gaseous NF2Br, name: bromodifluoroamine by G0W0@ωB97X-D3(BJ)//ωB97X-D3(BJ) → electron binding energy of occupied level 7, numbered downward from the highest with degenerate levels taken together 18.7 eV, electron binding energy of occupied level 8, numbered downward from the highest with degenerate levels taken together 19.2 eV
gaseous Ge(tBu)Cl3, name: (tert-butyl)trichlorogermane by G0W0@ωB97X-D3(BJ)//ωB97X-D3(BJ) → electron binding energy of occupied level 7, numbered downward from the highest with degenerate levels taken together 13.8 eV, electron binding energy of occupied level 8, numbered downward from the highest with degenerate levels taken together 14.5 eV, electron binding energy of occupied level 9, numbered downward from the highest with degenerate levels taken together 15.7 eV, electron binding energy of occupied level 10, numbered downward from the highest with degenerate levels taken together 16.0 eV, electron binding energy of occupied level 11, numbered downward from the highest with degenerate levels taken together 17.5 eV, electron binding energy of occupied level 12, numbered downward from the highest with degenerate levels taken together 19.4 eV
gaseous Mo(CO)(CNMe), name: carbonyl(methyl isocyanide)molybdenum by G0W0@ωB97X-D3(BJ)//ωB97X-D3(BJ) (remark: not checked against measurements; a ground state's spin is unsure) → electron binding energy of occupied level 7, numbered downward from the highest with degenerate levels taken together 11.8 eV, electron binding energy of occupied level 8, numbered downward from the highest with degenerate levels taken together 12.1 eV, electron binding energy of occupied level 9, numbered downward from the highest with degenerate levels taken together 12.9 eV, electron binding energy of occupied level 10, numbered downward from the highest with degenerate levels taken together 13.4 eV, electron binding energy of occupied level 11, numbered downward from the highest with degenerate levels taken together 14.2 eV, electron binding energy of occupied level 12, numbered downward from the highest with degenerate levels taken together 15.6 eV
gaseous Bi(SiH3), name: (silyl)bismuth by G0W0@ωB97X-D3(BJ)//ωB97X-D3(BJ) (remark: not checked against measurements) → electron binding energy of occupied level 7, numbered downward from the highest with degenerate levels taken together 18.3 eV, electron binding energy of occupied level 8, numbered downward from the highest with degenerate levels taken together 19.2 eV
gaseous PH2(hmds), name: (bis(trimethylsilyl)amino)phosphine by G0W0@ωB97X-D3(BJ)//ωB97X-D3(BJ) → electron binding energy of occupied level 7, numbered downward from the highest with degenerate levels taken together 13.4 eV, electron binding energy of occupied level 8, numbered downward from the highest with degenerate levels taken together 13.7 eV, electron binding energy of occupied level 9, numbered downward from the highest with degenerate levels taken together 14.1 eV, electron binding energy of occupied level 10, numbered downward from the highest with degenerate levels taken together 14.4 eV, electron binding energy of occupied level 11, numbered downward from the highest with degenerate levels taken together 14.7 eV, electron binding energy of occupied level 12, numbered downward from the highest with degenerate levels taken together 15.0 eV
gaseous Zr(GeH3)(NMe2)3, name: tris(dimethylamido)(germyl)zirconium by G0W0@ωB97X-D3(BJ)//ωB97X-D3(BJ) (remark: not checked against measurements) → electron binding energy of occupied level 7, numbered downward from the highest with degenerate levels taken together 15.2 eV, electron binding energy of occupied level 8, numbered downward from the highest with degenerate levels taken together 15.5 eV, electron binding energy of occupied level 9, numbered downward from the highest with degenerate levels taken together 15.6 eV, electron binding energy of occupied level 10, numbered downward from the highest with degenerate levels taken together 16.1 eV, electron binding energy of occupied level 11, numbered downward from the highest with degenerate levels taken together 16.6 eV, electron binding energy of occupied level 12, numbered downward from the highest with degenerate levels taken together 19.9 eV
gaseous RhF(NH2), name: amidofluororhodium by G0W0@ωB97X-D3(BJ)//ωB97X-D3(BJ) (remark: not checked against measurements; a ground state's spin is unsure) → electron binding energy of occupied level 7, numbered downward from the highest with degenerate levels taken together 12.2 eV, electron binding energy of occupied level 8, numbered downward from the highest with degenerate levels taken together 13.0 eV, electron binding energy of occupied level 9, numbered downward from the highest with degenerate levels taken together 13.4 eV, electron binding energy of occupied level 10, numbered downward from the highest with degenerate levels taken together 14.2 eV, electron binding energy of occupied level 11, numbered downward from the highest with degenerate levels taken together 14.2 eV, electron binding energy of occupied level 12, numbered downward from the highest with degenerate levels taken together 15.3 eV
gaseous CH2NH2, name: aminomethyl radical by G0W0@ωB97X-D3(BJ)//ωB97X-D3(BJ) (remark: not checked against measurements) → electron binding energy of occupied level 7, numbered downward from the highest with degenerate levels taken together 15.9 eV, electron binding energy of occupied level 8, numbered downward from the highest with degenerate levels taken together 18.0 eV, electron binding energy of occupied level 9, numbered downward from the highest with degenerate levels taken together 20.9 eV, electron binding energy of occupied level 10, numbered downward from the highest with degenerate levels taken together 21.6 eV, electron binding energy of occupied level 11, numbered downward from the highest with degenerate levels taken together 28.5 eV